Simulation summary

## InGaSe2 [R3m], sheet, 1 layer
r2SCAN results
remark: doubtful
electron affinity (EA): 4.33 eV